DFT results

| Formula | Case | Functional | Mean density of states in a window of roughly ±0.2 eV centred on EF [states/eV per atom] |
|---|---|---|---|
| TaW | (100)-oriented slab, thickness ~8 Å, Nb replacing the outermost Ta atoms | DFT (PBEsol) | 1.057 |